Simulation summary

## CN (P-6m2)
DFT-LDA results
remark: doubtful: it includes the strain energy of another functional's geometry
energy relative to the Pnnm structure: 2797 meV/atom